Calculated properties

Formula  Theory  Remark  Result
a-HfO2 with a Ba3Ga overlayer  DFT (r2SCAN)  a learned potential made the glass  vacuum work function of the electrode cleaved from the insulator 2.336 eV
a-HfO2 with a Sn3Y overlayer  DFT (r2SCAN)  a learned potential made the glass  vacuum work function of the electrode cleaved from the insulator 3.326 eV; W_sep (unrelaxed) 1.281 J m-2
crystalline Rh3Pt on amorphous HfO2 with 4.5 O/nm² between them  DFT (r2SCAN)  a learned potential made the glass  vacuum work function of the electrode cleaved from the insulator 6.127 eV; W_sep (unrelaxed) 1.787 J m-2
a-HfO2 with a crystalline MoNbC2 overlayer, with 7 interfacial O atoms per nm²  DFT (r2SCAN)  a learned potential made the glass  vacuum work function of the electrode cleaved from the insulator 5.425 eV
a-ZrO2 with an AlIr overlayer  DFT (r2SCAN)  a learned potential made the glass  vacuum work function of the electrode cleaved from the insulator 4.291 eV; W_sep (unrelaxed) 2.887 J m-2
a-ZrO2 with a crystalline W3Y overlayer, with 4.5 interfacial O atoms per nm²  DFT (r2SCAN)  a learned potential made the glass  vacuum work function of the electrode cleaved from the insulator 3.164 eV; W_sep (unrelaxed) 3.722 J m-2
a-HfSiO4 with a crystalline MoN overlayer, with 2 interfacial O atoms per nm²  DFT (r2SCAN)  a learned potential made the glass  vacuum work function of the electrode cleaved from the insulator 4.668 eV; W_sep (unrelaxed) 2.027 J m-2
a-HfO2 with a CdMo overlayer  DFT (r2SCAN)  a learned potential made the glass  vacuum work function of the electrode cleaved from the insulator 3.891 eV; W_sep (unrelaxed) 0.870 J m-2
a-HfO2 with a Ba3Ir overlayer  DFT (r2SCAN)  a learned potential made the glass  vacuum work function of the electrode cleaved from the insulator 2.310 eV
Cd3In on amorphous ZrO2  DFT (r2SCAN)  a learned potential made the glass  vacuum work function of the electrode cleaved from the insulator 3.873 eV; W_sep (unrelaxed) 0.452 J m-2
a-ZrO2 with a crystalline Ru3Ag overlayer  DFT (r2SCAN)  a learned potential made the glass  vacuum work function of the electrode cleaved from the insulator 4.837 eV; W_sep (unrelaxed) 1.325 J m-2
a-HfSiO4 with a crystalline MoWN2 overlayer, with 7 interfacial O atoms per nm²  DFT (r2SCAN)  a learned potential made the glass  vacuum work function of the electrode cleaved from the insulator 5.073 eV
a-ZrO2 with a CaCr overlayer  DFT (r2SCAN)  a learned potential made the glass  vacuum work function of the electrode cleaved from the insulator 2.973 eV; W_sep (unrelaxed) 3.412 J m-2
a-Al2O3 with a crystalline Mo3AlN4 overlayer, with 4.5 interfacial O atoms per nm²  DFT (r2SCAN)  a learned potential made the glass  vacuum work function of the electrode cleaved from the insulator 5.604 eV
a-ZrO2 with a crystalline ScWC2 overlayer, with 2 interfacial O atoms per nm²  DFT (r2SCAN)  a learned potential made the glass  vacuum work function of the electrode cleaved from the insulator 4.728 eV; W_sep (unrelaxed) 3.847 J m-2
a-HfO2 with a largely disordered NiTa overlayer  DFT (r2SCAN)  a learned potential made the glass  vacuum work function of the electrode cleaved from the insulator 4.070 eV; W_sep (unrelaxed) 3.800 J m-2
a-ZrO2 with a crystalline Ti3Hf overlayer, with 4.5 interfacial O atoms per nm²  DFT (r2SCAN)  a learned potential made the glass  vacuum work function of the electrode cleaved from the insulator 4.119 eV; W_sep (unrelaxed) 4.699 J m-2
a-HfO2 with an Ir3Bi overlayer  DFT (r2SCAN)  a learned potential made the glass  vacuum work function of the electrode cleaved from the insulator 3.859 eV; W_sep (unrelaxed) 0.231 J m-2
a-HfO2 with a crystalline V3NbC4 overlayer, with 2 interfacial O atoms per nm²  DFT (r2SCAN)  a learned potential made the glass  vacuum work function of the electrode cleaved from the insulator 5.309 eV; W_sep (unrelaxed) 2.373 J m-2
a-HfO2 with a largely disordered Al3Ni overlayer, with 4.5 interfacial O atoms per nm²  DFT (r2SCAN)  a learned potential made the glass  vacuum work function of the electrode cleaved from the insulator 4.445 eV
a-ZrO2 with a largely disordered LaPt overlayer, with 7 interfacial O atoms per nm²  DFT (r2SCAN)  a learned potential made the glass  vacuum work function of the electrode cleaved from the insulator 3.242 eV
a-ZrO2 with a Bi overlayer  DFT (r2SCAN)  a learned potential made the glass  vacuum work function of the electrode cleaved from the insulator 4.057 eV; W_sep (unrelaxed) 0.198 J m-2
Ni3Mg on amorphous ZrO2  DFT (r2SCAN)  a learned potential made the glass  vacuum work function of the electrode cleaved from the insulator 3.541 eV; W_sep (unrelaxed) 2.684 J m-2
a-HfO2 with a MoTa overlayer  DFT (r2SCAN)  a learned potential made the glass  vacuum work function of the electrode cleaved from the insulator 4.040 eV; W_sep (unrelaxed) 2.976 J m-2
Ba3W on amorphous Al2O3  DFT (r2SCAN)  a learned potential made the glass  vacuum work function of the electrode cleaved from the insulator 2.248 eV
a-HfSiO4 with a largely disordered La3Mo overlayer, with 2 interfacial O atoms per nm²  DFT (r2SCAN)  a learned potential made the glass  vacuum work function of the electrode cleaved from the insulator 2.651 eV; W_sep (unrelaxed) 3.155 J m-2
a-Al2O3 with a crystalline Zr3Pb overlayer, with 2 interfacial O atoms per nm²  DFT (r2SCAN)  a learned potential made the glass  vacuum work function of the electrode cleaved from the insulator 3.842 eV; W_sep (unrelaxed) 2.340 J m-2
a-HfSiO4 with a crystalline Pt3Cd overlayer, with 7 interfacial O atoms per nm²  DFT (r2SCAN)  a learned potential made the glass  vacuum work function of the electrode cleaved from the insulator 5.105 eV; W_sep (unrelaxed) 1.202 J m-2
a-ZrO2 with a Fe3Ta overlayer  DFT (r2SCAN)  a learned potential made the glass  vacuum work function of the electrode cleaved from the insulator 4.045 eV; W_sep (unrelaxed) 3.025 J m-2
a-ZrO2 with a largely disordered LuTi overlayer, with 4.5 interfacial O atoms per nm²  DFT (r2SCAN)  a learned potential made the glass  vacuum work function of the electrode cleaved from the insulator 3.251 eV
Pd3Ti on amorphous HfO2  DFT (r2SCAN)  a learned potential made the glass  vacuum work function of the electrode cleaved from the insulator 4.219 eV; W_sep (unrelaxed) 2.007 J m-2
a-HfSiO4 with a Cu3Au overlayer  DFT (r2SCAN)  a learned potential made the glass  vacuum work function of the electrode cleaved from the insulator 4.451 eV; W_sep (unrelaxed) 0.571 J m-2